YRh4B4 [P42/nmc] by r2SCAN → average Bader charge of Y 1.85 e, average Bader charge of Rh -0.35 e, average Bader charge of B -0.12 e
C8H8O4Zn [P-1, triclinic] by r²SCAN+rVV10 → average Bader charge of Zn 1.40 e, average Bader charge of H 0.04 e, average Bader charge of C 0.42 e, average Bader charge of O -1.27 e
BaLa2FeN4 [Cmcm, orthorhombic] by r2SCAN → average Bader charge of Ba 1.39 e, average Bader charge of La 1.83 e, average Bader charge of Fe 1.27 e, average Bader charge of N -1.58 e
Fe4Co3 [R-3m, rhombohedral] by r2SCAN → average Bader charge of Fe 0.10 e, average Bader charge of Co -0.13 e
Ca3C3Se [Cmmm, orthorhombic] by r2SCAN → average Bader charge of Ca 1.48 e, average Bader charge of C -0.97 e, average Bader charge of Se -1.53 e
YTe2 [C2/m, monoclinic] by r²SCAN+rVV10 → average Bader charge of Y 1.78 e, average Bader charge of Te -0.89 e
Ta5NbMo6 [Immm] by r2SCAN → average Bader charge of Ta 0.55 e, average Bader charge of Nb 0.63 e, average Bader charge of Mo -0.56 e
SrLaAu2Ge2 [Imm2, orthorhombic] by r2SCAN → average Bader charge of Sr 1.45 e, average Bader charge of La 1.66 e, average Bader charge of Au -1.06 e, average Bader charge of Ge -0.49 e
MgPd3 [P63/mmc] by r2SCAN → average Bader charge of Mg 1.61 e, average Bader charge of Pd -0.54 e
CrPt2Cu [I4/mmm] by r2SCAN → average Bader charge of Cr 1.14 e, average Bader charge of Pt -0.70 e, average Bader charge of Cu 0.26 e
Ca2Rh4GeP3 [P-4m2, tetragonal] by r2SCAN → average Bader charge of Ca 1.41 e, average Bader charge of Rh -0.47 e, average Bader charge of Ge 0.31 e, average Bader charge of P -0.41 e
SrZnAl [Cmce, orthorhombic] by r2SCAN → average Bader charge of Sr 1.35 e, average Bader charge of Zn -0.90 e, average Bader charge of Al -0.44 e
Sr2CaAu [Pnma, orthorhombic] by r2SCAN → average Bader charge of Sr 1.08 e, average Bader charge of Ca 0.57 e, average Bader charge of Au -2.73 e
Ni2InSn [Pmmn, orthorhombic] by r2SCAN → average Bader charge of Ni -0.44 e, average Bader charge of In 0.44 e, average Bader charge of Sn 0.43 e
Ti6RuAs2 [P-62m, hexagonal] by r2SCAN → average Bader charge of Ti 1.06 e, average Bader charge of Ru -2.54 e, average Bader charge of As -1.91 e
MgPdTi6S12 [C2/m, monoclinic] by r2SCAN → average Bader charge of Mg 1.71 e, average Bader charge of Pd 0.35 e, average Bader charge of Ti 1.79 e, average Bader charge of S -1.07 e
KMn(CO3)F [P-6c2] by r²SCAN+U → average Bader charge of K 0.89 e, average Bader charge of Mn 1.59 e, average Bader charge of C 2.36 e, average Bader charge of O -1.33 e, average Bader charge of F -0.85 e
CrRu5Ga4 [P4/mmm, tetragonal] by r2SCAN → average Bader charge of Cr 0.90 e, average Bader charge of Ru -0.62 e, average Bader charge of Ga 0.54 e
Au6Ga2Al [C2/m] by r2SCAN → average Bader charge of Au -0.54 e, average Bader charge of Ga 0.68 e, average Bader charge of Al 1.88 e
Sr3Sn4Sb [I4/mcm, tetragonal] by r2SCAN → average Bader charge of Sr 1.38 e, average Bader charge of Sn -0.63 e, average Bader charge of Sb -1.61 e
C7H4AgNO2S2 [P21/c] by r²SCAN+rVV10 → average Bader charge of Ag 0.52 e, average Bader charge of C 0.02 e, average Bader charge of O -1.36 e, average Bader charge of N -1.36 e, average Bader charge of H 0.09 e, average Bader charge of S 1.52 e
Ca2LaCu6 [P6/mmm, hexagonal] by r2SCAN → average Bader charge of Ca 1.39 e, average Bader charge of La 1.45 e, average Bader charge of Cu -0.70 e
CsKMgH4 [Cmcm, orthorhombic] by r2SCAN → average Bader charge of Cs 0.74 e, average Bader charge of K 0.81 e, average Bader charge of Mg 1.65 e, average Bader charge of H -0.80 e
CaLaCuAl [F-43m] by r2SCAN → average Bader charge of Ca 1.31 e, average Bader charge of La 1.14 e, average Bader charge of Cu -1.07 e, average Bader charge of Al -1.38 e